First-principles data

## Cd₂PbSe₃ (#11)
GGA-PBEsol results
formation energy per atom: -0.43 eV/atom

## Fe₅CuSe₈ (#216)
AM05 results
remark: doubtful: it includes the strain energy of another functional's geometry
formation energy per atom: -0.25 eV/atom

## MgCs₂GeS₄ (#121)
BLYP+D3 results
formation energy per atom: -1.43 eV/atom

## Zn₂Au₉ (#12)
vdW-DF3-opt2 results
remark: doubtful: it includes the strain energy of another functional's geometry
formation energy per atom: -0.09 eV/atom

## PbSi₂Ge₃ (#20)
PET-MAD-S 1.6 (machine-learned potential) results
formation energy per atom: 0.13 eV/atom

## orthorhombic germanium monosulfide (#62)
rev-vdW-DF2 results
formation energy per atom: -0.40 eV/atom
measured: formation enthalpy = -69 kJ/mol (298 K)

## ordered Sn₀.₅Ge₀.₅SSe (#8)
PET-MAD-S 1.6+D3(BJ) (machine-learned potential) results
formation energy per atom: -0.36 eV/atom

## Rh5RuAl6 (Cmmm)
HSE results
formation energy per atom: -1.33 eV/atom

## CrAs₂ (chromium diarsenide) (#205)
HSE results
remark: doubtful: it includes the strain energy of another functional's geometry
formation energy per atom: -0.06 eV/atom

## PtHfS₃Te (#156)
RPA@r²SCAN results
formation energy per atom: -1.09 eV/atom

## Al₂ZnW (#119)
r²SCAN results
formation energy per atom: -0.13 eV/atom

## CdZn₂Mg₃Se₃Te₃ (#8)
PET-MAD-S 1.6 (machine-learned potential) results
formation energy per atom: -1.00 eV/atom